First-principles data

1. Ge3Si (space group P3m1): PET-OMat-S (machine-learned potential) volume per atom 22.9 Å3/atom
2. Ag2NiSn (space group Pmn21), (100) surface, 9.1 Å film: DFT-r2SCAN surface energy γ 0.84 J/m^2
3. silicon dioxide(100) surface (space group Pna2_1), film thickness 10.2 Å: DFT-r2SCAN ionisation energy 7.17 eV [lab value: SiO2 (amorphous): ionisation energy 9.4 eV]
4. PtCuNi (space group F-43m), neutral vacant copper site, supercell size: 24 atoms: DFT-PBEsol (remark: doubtful) average DOS within approximately ±0.4 eV of the Fermi level 1.375 states/eV per atom, degree of spin polarisation around EF -51.00 %
5. alpha-elemental iron(001) surface, film thickness 4.2 Å: PW91 average DOS within approximately ±0.2 eV of the Fermi level 1.219 states/eV per atom, degree of spin polarisation around EF -67.27 %, maximum site-projected spin moment 2.919 μB
6. BeSnAs2(11-20) surface (space group R3m), film thickness 4.0 Å: BLYP+D3(BJ) CBM depth below vacuum 4.00 eV
7. Ta2WNb3C3N3 (space group P31m): DFT-PBEsol average DOS within approximately ±0.4 eV of the Fermi level 0.353 states/eV per atom
8. MgCdZnO3 (space group Cmc21), N substituting for O (next to 1 Cd, 1 Mg and 2 Zn), 8.33% N: DFT-PBE lattice parameter a 3.418 Å, lattice parameter b 18.21 Å, unit-cell parameter c 5.262 Å, mean dopant–neighbour distance over the 4 closest atoms 2.079 Å, volumetric strain based on volume per atom 0.165 %
9. Nb2CN(100) surface (space group Imm2), film thickness 6.0 Å: DFT-r2SCAN electron work function 4.00 eV
10. RuNiAgAl2 (space group I4mm): PET-OMat-S (machine-learned potential) G_VRH 68.70 GPa, Young's modulus (Voigt–Reuss–Hill average) 177.4 GPa, elastic tensor component C11 222.9 GPa, elastic tensor component C12 113.0 GPa, elastic tensor component C13 105.9 GPa, elastic tensor component C33 187.0 GPa
11. KO3Cl phase II, potassium-site barium, 1 of 7 replaced: DFT-PBE maximum site-projected spin moment 0.173 μB
12. fcc copper, gold on a lattice site, 1 of 27 replaced: PET-OMat-S (machine-learned potential) substitutional energy -0.03 eV
13. niningerite (magnesium sulphide), neutral sulfur self-interstitial, Mg-rich limit, 32-atom supercell: PET-MAD-S 1.6 (machine-learned potential) (remark: doubtful: the cell, or its vacuum, may be too small for this result) formation enthalpy 6.16 eV
14. MgCdZn2S4 (space group P3m1), neutral zinc-on-cadmium antisite, 32-atom supercell, referenced to the pure elements: DFT-PBE formation enthalpy -0.42 eV
15. Sn4S6TeSe (space group Cm): DFT-PBE (remark: doubtful: the gap is so narrow that the bands may be inverted) conduction-band effective mass 0.37 m₀
16. indium monochloride(001) surface (space group Cmcm), film thickness 20.3 Å: DFT-PBE ionisation energy 5.05 eV
17. cubic spinel germanium(IV) nitride: DFT-PBEsol volume per atom 10.0 Å3/atom
18. AlSb (space group F-43m), (110) surface, 8.7 Å film: HSEsol ionisation energy 5.35 eV [lab value: ionisation energy 5.15 eV (single crystal, (110) face, photoelectric threshold)]
19. Rb3Bi, (0001) slab, ~12 Å thick: DFT-PBE lattice parameter a 6.537 Å, mean NN distance 3.839 Å, thickness t measured between outermost atomic centres 9.675 Å
20. ordered Hf0.5Ti0.5O2(100) surface (space group C2/m), film thickness 10.0 Å: PBE+U CBM depth below vacuum 3.29 eV
21. CdZn3O4 (space group P3m1), Al substituting for Zn (site 1 of 6), 4.17% Al: DFT-PBE computed E_gap (HOMO-LUMO) 0.000 eV
22. Cs2CrS2 (space group Ibam), sulfur-site bromine, doped with 25% bromine: DFT (LDA) total magnetization of the cell 8.996 μB, maximum site-projected spin moment 3.771 μB
23. AlInN2 (space group R3m), (11-20) surface, 9.9 Å film: DFT-PBE ionisation energy 5.19 eV
24. Pb2HfZrO6 (space group Imm2): DFT-r2SCAN hole effective mass (harmonic mean over directions) 0.602 m₀